DFT results

Formula; Space group; Case; Functional; Shortest S-Cu distance [Å]; Displacement of S off the lattice site [Å]
cubic Cu (copper); No. 225; Ni_Cu–S_Cu defect pair, supercell of 108 sites, pair distance 4.40 Å, ideal sites 4.37 Å apart, 2 shared host neighbours; r2SCAN; 2.55; 0.02